Computed values

| Crystal | Case | Theory | Remark | Activation energy for defect diffusion (charge +1, 100–400 °C) [eV] | log10 of the diffusion prefactor in cm²/s (charge +1, 100 to 400 °C) |
|---|---|---|---|---|---|
| H_i defect in amorphous In-Ga-Sn oxide, cation ratio In:Ga:Sn = 4:1:1 | realization no. 6 of the 155-atom cell | r²SCAN + transition-state theory | a learned potential made the glass; the activation energy is too high, to judge by measurements on In-Ga-Zn oxides | 1.40 | -1.1 |